First-principles data

r2SCAN (on a learned potential's structures, which DFT didn't relax again where its forces were small, with any size correction from that potential's own relaxations) predicts that cubic Ca2Nb2O7 (space group Fd-3m) (ion: Cu, by: interstitial, directions: 1) has a lowest energy barrier for long-range migration of interstitial Cu of 1.64 eV.
DFT (r2SCAN) predicts that RbK3Li12Si4O16 (space group I4/m) has a formation energy from the elements of -2.5 eV atom⁻¹.
PET-MAD, in a cluster expansion on structures that the potential relaxed and DFT didn't predicts that Hf2ZrGe2 (space group P4/mbm) (pair: Hf Zr) has an ordering energy from an MLIP-based cluster expansion of -23 meV per atom.
DFT (r2SCAN) gives WFeP (space group Pnma) an average volume per atom of 12 Å³/atom.